DFT results

A (110) film of CoSi2 (about 11 Å thick, with Cu for the outermost Si) was studied in RPBE, where its workfunction equals 4.44 eV.
Within DFT (PBEsol), aluminum substituting for silicon (Al$_{\mathrm{Si}}$) (site 4 of 5) in TaSi$_{5}$C$_{6}$ (P3m1, #156) (on 1 of 20 sublattice sites) is found to have a unit-cell edge length a of 3.129 Å, a c-axis lattice parameter of 15.62 Å, an average distance from the dopant site to its 4 nearest neighbors of 1.980 Å and an atomic volume change ΔΩ/Ω$_{0}$ of 0.673 %.
BaSr$_{2}$Si$_{6}$N$_{2}$O$_{12}$ (P$\bar{3}$, #147) was studied in WC (remark: doubtful: it includes the strain energy of another functional's geometry), where its formation enthalpy equals -2.77 eV atom⁻¹.
Within DFT (PBE), the (110) surface of B2 PtAl (Pm-3m) (10.9 Å film) is found to have an electronic density of states near the Fermi level (within about 0.2 eV) of 0.405 states/eV per atom.
Within DFT-LDA, the ordered Hf$_{0.5}$Ti$_{0.5}$O$_{2}$ (010) surface (P2$_{1}$/c, #14) (9.5-Å-thick slab) is found to have an electron affinity χ of 5.06 eV.
Within SCAN, tin substituting for indium (Sn$_{\mathrm{In}}$) (site 6 of 6) in ordered InP$_{0.5}$As$_{0.5}$ (Cm, #8) (16.7% Sn substitution) is found to have a theoretical occupied-unoccupied gap of 0.000 eV.
Within PBE+D3(BJ), a 2D form of 1T-TiTe$_{2}$ (P$\bar{3}$m1, #164) (4 layers thick) is found to have an electronic density of states near the Fermi level (within about 0.2 eV) of 0.486 states/eV per atom.
Within DFT-LDA, the (010) surface of Cd2ZnSTe2 (Imm2) (4.3 Å film) is found to have a surface energy of 0.36 J/m^2.
Pt3PdSb8 (R-3) was studied in revTPSS (remark: doubtful: it includes the strain energy of another functional's geometry), where its formation enthalpy equals -0.43 eV atom⁻¹.
Within PBE+D3(BJ), a 2D form of HfSe$_{2}$ (P6$_{3}$/mmc, #194) (2 layers thick) is found to have an ionization energy of 6.08 eV.
SnGeSSe (Pmn2$_{1}$, #31) was studied in DFT-LDA (remark: doubtful: it includes the strain energy of another functional's geometry), where its formation enthalpy equals -0.37 eV atom⁻¹.
TiV$_{3}$Mn$_{4}$B$_{4}$ (Amm2, #38) was studied in DFT (PBEsol), where its magnetic moment equals 0.11 μB/atom.
the MnCoPtNi (110) surface (Pmm2, #25) (8.5-Å-thick slab) was studied in DFT (PBE), where its magnetic moment equals 1.61 μB/atom.
rocksalt TiN (Fm$\bar{3}$m, #225) was studied in LDA (VWN), where its electronic density of states near the Fermi level (within about 0.2 eV) equals 0.422 states/eV per atom and its mean carrier speed at the Fermi energy equals 7.050 10⁵ m/s.
Within DFT (PBEsol), a neutral oxygen monovacancy (V$_{\mathrm{O}}$) in BaNb$_{3}$O$_{6}$ (Cm, #8) (30 atoms/cell) is found to have an average displacement of first-nearest-neighbor atoms away from the defect site of 0.023 Å and a largest atomic shift in the host crystal of 0.157 Å.
Within WC, the (10-10) surface of HfTa2C3 (P-3m1) (8.3 Å film) is found to have an electronic density of states near the Fermi level (within about 0.2 eV) of 0.354 states/eV per atom.